Compound, System, Method, Remark, Result
a-In–Ga–Zn–O with cation ratio In:Ga:Zn = 3:1:1, "O atom (bonded to 3 In and 1 Ga; 2.74 Å from the defect) at interstitial H (charge +1; as a hydroxyl; nearest metals In at 2.5 Å, Ga at 2.6 Å, In at 2.7 Å, In at 2.7 Å and In at 2.7 Å)", HSE06 on r2SCAN geometries, such values missed their lab check; a learned potential made the glass, C_Q (e²qQ/h) of ¹⁷O 2.40 MHz
amorphous In-Ga oxide (In:Ga = 1:5), "O atom (of a hydroxyl; neighbours Ga at 1.84 Å (which has 4 O), In at 2.10 Å (6 O); H at 0.987 Å; 0.99 Å from the defect) at interstitial H (charge -1; as a hydroxyl; nearest metals Ga at 2.2 Å, In at 2.6 Å, Ga at 2.8 Å, Ga at 2.8 Å and Ga at 3.1 Å)", DFT-r2SCAN, "such values missed their lab check; a learned potential made the glass; metals trap two of the electrons, and in HSE06 such forms are almost never as stable as charge +1; includes a lasting rearrangement of the glass", C_Q (e²qQ/h) of ¹⁷O 5.68 MHz; quadrupolar asymmetry parameter η_Q 0.71